DFT results

gaseous CF2ICF2I, name: tetrafluoro-1,2-diiodoethane; CCSD(T)//ωB97X-D3(BJ) (remark: not checked against measurements); adiabatic IP (cation undergoes rearrangement) 9.59 eV; vertical electron affinity 0.54 eV; AEA to a weakly bound anionic complex of fragments 1.89 eV; vertical electron detachment energy of the weakly bound anionic fragment complex 3.07 eV
gaseous SiCl2, name: silicon dichloride; r2SCAN-D4//ωB97X-D3(BJ); IP_ad 9.33 eV
gaseous AsMe(iPr), name: isopropyl(methyl)arsenic; ωB97M-V//ωB97X-D3(BJ) (remark: not checked against measurements); IP_ad 7.32 eV
gaseous Si(SiH3)F2, name: difluoro(silyl)silicon; ωB97M-V//ωB97X-D3(BJ); IP_ad 7.33 eV